Calculated properties

Cl on O's site next to a vacancy of O in monoclinic ZrO2 (P21/c) (in the lowest form on its migration path) was studied in r²SCAN (remark: a rival form or path lies close; not checked against measurements), where its lowest principal value of the elastic dipole (positive if it expands the crystal) (charge +1, Fermi level at the valence band top) equals -3.5 eV, its middle principal value of the elastic dipole (positive if it expands the crystal) (charge +1, Fermi level at the valence band top) equals 4.1 eV and its highest principal value of the elastic dipole (positive if it expands the crystal) (charge +1, Fermi level at the valence band top) equals 16.8 eV.

A vanadium atom occupying a boron lattice site in BN (#216) (energetically preferred configuration in each charge state) was studied in r²SCAN (remark: not checked against measurements), where its lowest principal value of the elastic dipole (positive if it expands the crystal) (charge +1, Fermi level at the valence band top) equals 23.8 eV, its middle principal value of the elastic dipole (positive if it expands the crystal) (charge +1, Fermi level at the valence band top) equals 23.8 eV and its highest principal value of the elastic dipole (positive if it expands the crystal) (charge +1, Fermi level at the valence band top) equals 28.2 eV.

Within HSE06, a hydrogen interstitial adjacent to a hydrogen interstitial in cuprite Cu2O (energetically preferred configuration in each charge state) (remark: not checked against measurements) is found to have a lowest principal value of the elastic dipole (positive if it expands the crystal) (charge 0) of 8.7 eV, a middle principal value of the elastic dipole (positive if it expands the crystal) (charge 0) of 10.3 eV and a highest principal value of the elastic dipole (positive if it expands the crystal) (charge 0) of 14.9 eV.

Within r²SCAN, Si on N's site in wurtzite AlN (P63mc) (in its lowest form at each charge) (remark: not checked against measurements) is found to have a lowest principal value of the elastic dipole (positive if it expands the crystal) (charge -1, Fermi level at the valence band top) of 18.2 eV, a middle principal value of the elastic dipole (positive if it expands the crystal) (charge -1, Fermi level at the valence band top) of 30.5 eV and a highest principal value of the elastic dipole (positive if it expands the crystal) (charge -1, Fermi level at the valence band top) of 30.5 eV.

Within DD-r2SCAN, a potassium interstitial in C (#227) (in the lowest-lying minimum on its diffusion path) (remark: the same calculation in r2SCAN missed its lab check) is found to have a lowest principal value of the elastic dipole (positive if it expands the crystal) (charge +1, Fermi level at the valence band top) of 18.6 eV, a middle principal value of the elastic dipole (positive if it expands the crystal) (charge +1, Fermi level at the valence band top) of 18.6 eV and a highest principal value of the elastic dipole (positive if it expands the crystal) (charge +1, Fermi level at the valence band top) of 122.4 eV.

A nitrogen atom occupying a carbon lattice site adjacent to a missing carbon atom in 4H-SiC (#186) (in the lowest-lying minimum on its diffusion path) was studied in r²SCAN (remark: a rival form or path lies close; the pair may not be bound; the supercell may bias an open shell's anisotropy; not checked against measurements), where its lowest principal value of the elastic dipole (positive if it expands the crystal) (charge +2, Fermi level at the valence band top) equals -11.7 eV, its middle principal value of the elastic dipole (positive if it expands the crystal) (charge +2, Fermi level at the valence band top) equals -6.6 eV and its highest principal value of the elastic dipole (positive if it expands the crystal) (charge +2, Fermi level at the valence band top) equals 3.7 eV.

Within r²SCAN, Si on Hf's site in HfZrO4 (Pc) (an ordered alloy, in its lowest form at each charge) (remark: the supercell may bias an open shell's anisotropy; not checked against measurements) is found to have a lowest principal value of the elastic dipole (positive if it expands the crystal) (charge -1, Fermi level at the valence band top) of 2.5 eV, a middle principal value of the elastic dipole (positive if it expands the crystal) (charge -1, Fermi level at the valence band top) of 4.2 eV and a highest principal value of the elastic dipole (positive if it expands the crystal) (charge -1, Fermi level at the valence band top) of 6.6 eV.

A carbon atom occupying an oxygen lattice site adjacent to a hydrogen interstitial in monoclinic HfO2 (#14) (energetically preferred configuration in each charge state) was studied in r²SCAN (remark: not checked against measurements), where its lowest principal value of the elastic dipole (positive if it expands the crystal) (charge -1, Fermi level at the valence band top) equals 5.2 eV, its middle principal value of the elastic dipole (positive if it expands the crystal) (charge -1, Fermi level at the valence band top) equals 8.1 eV and its highest principal value of the elastic dipole (positive if it expands the crystal) (charge -1, Fermi level at the valence band top) equals 12.1 eV.

Within HSE06, a vacancy of O next to a vacancy of O in α-quartz GeO2 (P3121) (in its lowest form at each charge) (remark: the supercell may bias an open shell's anisotropy; not checked against measurements) is found to have a lowest principal value of the elastic dipole (positive if it expands the crystal) (charge -1, Fermi level at the valence band top) of -3.7 eV, a middle principal value of the elastic dipole (positive if it expands the crystal) (charge -1, Fermi level at the valence band top) of -1.0 eV and a highest principal value of the elastic dipole (positive if it expands the crystal) (charge -1, Fermi level at the valence band top) of -0.6 eV.

Within r²SCAN, an arsenic atom occupying a silicon lattice site adjacent to the oxygen self-interstitial in alpha-quartz SiO2 (#154) (energetically preferred configuration in each charge state) (remark: the supercell may bias an open shell's anisotropy; not checked against measurements) is found to have a lowest principal value of the elastic dipole (positive if it expands the crystal) (charge 0) of 2.5 eV, a middle principal value of the elastic dipole (positive if it expands the crystal) (charge 0) of 3.1 eV and a highest principal value of the elastic dipole (positive if it expands the crystal) (charge 0) of 4.9 eV.

Within HSE06, a chromium atom occupying a titanium lattice site in anatase TiO2 (#141) (energetically preferred configuration in each charge state) (remark: the supercell may bias an open shell's anisotropy; not checked against measurements) is found to have a lowest principal value of the elastic dipole (positive if it expands the crystal) (charge -1, Fermi level at the valence band top) of -2.3 eV, a middle principal value of the elastic dipole (positive if it expands the crystal) (charge -1, Fermi level at the valence band top) of 2.7 eV and a highest principal value of the elastic dipole (positive if it expands the crystal) (charge -1, Fermi level at the valence band top) of 2.7 eV.

A boron atom occupying a gallium lattice site adjacent to a boron atom occupying a gallium lattice site in wurtzite GaN (energetically preferred configuration in each charge state) was studied in r²SCAN (remark: the pair may not be bound; not checked against measurements), where its lowest principal value of the elastic dipole (positive if it expands the crystal) (charge 0) equals -32.4 eV, its middle principal value of the elastic dipole (positive if it expands the crystal) (charge 0) equals -31.8 eV and its highest principal value of the elastic dipole (positive if it expands the crystal) (charge 0) equals -30.5 eV.

A carbon atom occupying a nitrogen lattice site adjacent to a missing nitrogen atom in beta-Si3N4 (#176) (energetically preferred configuration in each charge state) was studied in HSE06 (remark: not checked against measurements), where its lowest principal value of the elastic dipole (positive if it expands the crystal) (charge +2, Fermi level at the valence band top) equals 5.6 eV, its middle principal value of the elastic dipole (positive if it expands the crystal) (charge +2, Fermi level at the valence band top) equals 14.3 eV and its highest principal value of the elastic dipole (positive if it expands the crystal) (charge +2, Fermi level at the valence band top) equals 22.4 eV.

Within HSEsol, Li on Ga's site in β-Ga2O3 (C2/m) (in its lowest form at each charge) (remark: the supercell may bias an open shell's anisotropy; not checked against measurements) is found to have a lowest principal value of the elastic dipole (positive if it expands the crystal) (charge -1, Fermi level at the valence band top) of 0.8 eV, a middle principal value of the elastic dipole (positive if it expands the crystal) (charge -1, Fermi level at the valence band top) of 1.0 eV and a highest principal value of the elastic dipole (positive if it expands the crystal) (charge -1, Fermi level at the valence band top) of 2.7 eV.

A nickel atom occupying a molybdenum lattice site in tetragonal MoSi2 was studied in r²SCAN (remark: not checked against measurements), where its lowest principal value of the elastic dipole (positive if it expands the crystal) equals -5.2 eV, its middle principal value of the elastic dipole (positive if it expands the crystal) equals -2.7 eV and its highest principal value of the elastic dipole (positive if it expands the crystal) equals -2.7 eV.

A missing oxygen atom in θ-Al2O3 (energetically preferred configuration in each charge state) was studied in HSE06 (remark: not checked against measurements), where its lowest principal value of the elastic dipole (positive if it expands the crystal) (charge 0) equals -5.9 eV, its middle principal value of the elastic dipole (positive if it expands the crystal) (charge 0) equals -1.4 eV and its highest principal value of the elastic dipole (positive if it expands the crystal) (charge 0) equals -0.3 eV.

Within DD-r2SCAN, a hydrogen interstitial in MgO (#225) (energetically preferred configuration in each charge state) (remark: not checked against measurements) is found to have a lowest principal value of the elastic dipole (positive if it expands the crystal) (charge +1, Fermi level at the valence band top) of 1.4 eV, a middle principal value of the elastic dipole (positive if it expands the crystal) (charge +1, Fermi level at the valence band top) of 6.8 eV and a highest principal value of the elastic dipole (positive if it expands the crystal) (charge +1, Fermi level at the valence band top) of 6.8 eV.

A nickel atom occupying an aluminum lattice site in L12 Al3Sc was studied in PBEsol (remark: not checked against measurements), where its lowest principal value of the elastic dipole (positive if it expands the crystal) equals -5.0 eV, its middle principal value of the elastic dipole (positive if it expands the crystal) equals -2.7 eV and its highest principal value of the elastic dipole (positive if it expands the crystal) equals -2.7 eV.

A cobalt atom occupying a silicon lattice site in zinc-blende Si0.5Ge0.5 (#216) (ordered phase of the alloy, minimum-energy defect configuration at each q) was studied in HSE06 (remark: not checked against measurements), where its lowest principal value of the elastic dipole (positive if it expands the crystal) (charge -1, Fermi level at the valence band top) equals -4.6 eV, its middle principal value of the elastic dipole (positive if it expands the crystal) (charge -1, Fermi level at the valence band top) equals 3.0 eV and its highest principal value of the elastic dipole (positive if it expands the crystal) (charge -1, Fermi level at the valence band top) equals 3.2 eV.

Within DD-r2SCAN, a germanium atom occupying an yttrium lattice site in cubic Y2O3 (energetically preferred configuration in each charge state) (remark: not checked against measurements) is found to have a lowest principal value of the elastic dipole (positive if it expands the crystal) (charge -1, Fermi level at the valence band top) of 2.9 eV, a middle principal value of the elastic dipole (positive if it expands the crystal) (charge -1, Fermi level at the valence band top) of 6.1 eV and a highest principal value of the elastic dipole (positive if it expands the crystal) (charge -1, Fermi level at the valence band top) of 8.2 eV.

A hafnium atom occupying a tantalum lattice site in theta-TaN (#187) was studied in PBEsol (remark: not checked against measurements), where its lowest principal value of the elastic dipole (positive if it expands the crystal) equals 4.4 eV, its middle principal value of the elastic dipole (positive if it expands the crystal) equals 5.0 eV and its highest principal value of the elastic dipole (positive if it expands the crystal) equals 5.0 eV.

Within PBEsol, a nitrogen interstitial in Ta (#229) (in the lowest-lying minimum on its diffusion path) (remark: this method missed its lab check) is found to have a lowest principal value of the elastic dipole (positive if it expands the crystal) of 5.4 eV, a middle principal value of the elastic dipole (positive if it expands the crystal) of 5.4 eV and a highest principal value of the elastic dipole (positive if it expands the crystal) of 14.4 eV.

Within HSE06, an aluminum atom occupying a silicon lattice site in sinoite (Si2N2O) (energetically preferred configuration in each charge state) (remark: not checked against measurements) is found to have a lowest principal value of the elastic dipole (positive if it expands the crystal) (charge -1, Fermi level at the valence band top) of 5.6 eV, a middle principal value of the elastic dipole (positive if it expands the crystal) (charge -1, Fermi level at the valence band top) of 8.1 eV and a highest principal value of the elastic dipole (positive if it expands the crystal) (charge -1, Fermi level at the valence band top) of 9.9 eV.

A carbon atom occupying an arsenic lattice site adjacent to a hydrogen interstitial in cubic BAs (energetically preferred configuration in each charge state) was studied in HSE06 (remark: not checked against measurements), where its lowest principal value of the elastic dipole (positive if it expands the crystal) (charge 0) equals -12.1 eV, its middle principal value of the elastic dipole (positive if it expands the crystal) (charge 0) equals -12.1 eV and its highest principal value of the elastic dipole (positive if it expands the crystal) (charge 0) equals 1.1 eV.